| crystal | system | theory | remark | distance from the Mg atom to its nearest neighbour, O (charge +3) [Å] | displacement of the Mg atom from the lattice site (charge +3) [Å] | distance from the Mg atom to its nearest neighbour, O (charge +2) [Å] | displacement of the Mg atom from the lattice site (charge +2) [Å] | distance from the Mg atom to its nearest neighbour, O (charge +1) [Å] | displacement of the Mg atom from the lattice site (charge +1) [Å] |
|---|---|---|---|---|---|---|---|---|---|
| hafnon (hafnium orthosilicate) | Mg replacing Si (MgSi) | r²SCAN | this charge state isn't settled | 1.90 | 1.80 | 1.86 | 1.68 | 1.83 | 1.55 |